Calculated properties

With PBEsol on HSE06 geometries, we obtain for a nearest-neighbor Ti_Si–O_i pair in 4H-SiC (4H polytype, charge +1, spin 1/2, on the quasi-cubic site of Si, about Cs symmetry, nucleus: Si with 4 C at 1.87 to 1.91 Å, 4.75 Å from the atom with the most spin) a spin density integrated over the atom's Voronoi cell of 0.017 electrons. With r²SCAN on HSE06 geometries, we obtain for a nearest-neighbor Si_N–Ti_Si pair in β-Si3N4 (charge +3, spin 1, on the N site with 3 Si at a mean 1.74 Å, about Cs symmetry, nucleus: Si with 4 N at 1.67 to 1.88 Å and 1 Si at 2.50 Å, 2.95 Å from the atom with the most spin) a spin density integrated over the atom's Voronoi cell of 0.003 electrons. Calculations on Mo on Zr's site in monoclinic ZrO2 [P21/c] (charge +1, spin 1/2, about C1 symmetry, nucleus: Zr with 7 O at 2.03 to 2.28 Å, 3.32 Å from the atom with the most spin) with r²SCAN on HSE06 geometries yield a spin density integrated over the atom's Voronoi cell of 0.002 electrons. Calculations on a nearest-neighbor C_N–C_N pair in Si2N2O [Cmc21, no. 36] (charge 0, spin 1, about C1 symmetry, nucleus: Si with 1 O at 1.63 Å, 2 N at 1.72 to 1.73 Å and 1 C at 1.80 Å, 3.55 Å from the atom with the most spin) with PBEsol on HSE06 geometries yield a spin density integrated over the atom's Voronoi cell of 0.019 electrons. Calculations on a nearest-neighbor Al_Sn–Al_Sn pair in rutile SnO2 (charge 0, spin 1, about C1 symmetry, nucleus: Al with 6 O at 1.84 to 2.12 Å, part of the defect, 2.12 Å from the atom with the most spin) with HSE06 yield a spin density integrated over the atom's Voronoi cell of -0.013 electrons, a site-projected net spin of s character (PAW sphere) of -0.003 electrons, a l = 1 component of the spin population in the atom's PAW sphere of -0.006 electrons and an atomic d spin population ρd (PAW sphere) of -0.003 electrons. Calculations on Ga on As's site next to Si on As's site in zinc-blende GaAs [F-43m] (charge +1, spin 1, about Cs symmetry, nucleus: Ga with 3 As at 2.42 to 2.45 Å and 1 Ga at 2.55 Å, 2.55 Å from the atom with the most spin, mean of 2 alike) with PBEsol on HSE06 geometries (remark: the ground state is unsure; a mean over unlike nuclei or directions; not a gapped ground state in this method) yield a spin density integrated over the atom's Voronoi cell of 0.147 electrons. Calculations on the point defect Ru_Ge in Ge (at the measured lattice, charge -1, spin 1/2, about C3v symmetry, nucleus: Ge with 4 Ge at 2.44 to 2.45 Å, 7.94 Å from the atom with the most spin, mean of 3 alike) with HSE06 (remark: sensitive to the k-mesh) yield a spin density integrated over the atom's Voronoi cell of 0.010 electrons, a site-projected net spin of s character (PAW sphere) of 0.003 electrons and a l = 1 component of the spin population in the atom's PAW sphere of 0.003 electrons. Calculations on a nearest-neighbor Mg_Ga–Zn_Ga pair in GaP (charge -1, spin 1/2, about Cs symmetry, nucleus: P with 4 Ga at 2.35 to 2.37 Å, 3.73 Å from the atom with the most spin, mean of 2 alike) with DD-PBE0 on HSE06 geometries (remark: probably depends on the cell's size) yield a spin density integrated over the atom's Voronoi cell of 0.028 electrons. With r²SCAN on HSE06 geometries, we obtain for the point defect W_i in GaN (charge +2, spin 1, about Cs symmetry, nucleus: Ga with 4 N at 1.91 to 2.00 Å, 2.86 Å from the atom with the most spin) a spin density integrated over the atom's Voronoi cell of 0.016 electrons. Calculations on a nearest-neighbor Ca_Y–N_O pair in cubic Y2O3 [Ia-3, no. 206] (charge +2, spin 1, on the Y site with 6 O at a mean 2.28 Å, about C1 symmetry, nucleus: Y with 6 O at 2.16 to 2.63 Å, 3.4 Å from the atom with the most spin) with DD-PBE0 on HSE06 geometries yield a spin density integrated over the atom's Voronoi cell of 0.006 electrons. With DD-PBE0 on HSE06 geometries, we obtain for Sr on Hf's site next to Sr on Hf's site in HfO2 [Pca21] (charge -1, spin 1/2, about C1 symmetry, nucleus: Hf with 7 O at 2.04 to 2.22 Å, 2.1 Å from the atom with the most spin) (remark: the electron may be partly the host's own) a spin density integrated over the atom's Voronoi cell of -0.011 electrons. Calculations on F on O's site next to W on Hf's site in HfZrO4 [Pc] (polar orthorhombic phase, Hf and Zr in alternate (001) planes, charge -1, spin 1, on the O site with 2 Hf and 1 Zr at a mean 2.11 Å, about C1 symmetry, nucleus: Hf with 7 O at 2.06 to 2.21 Å, 3.18 Å from the atom with the most spin) with PBEsol on HSE06 geometries yield a spin density integrated over the atom's Voronoi cell of 0.048 electrons.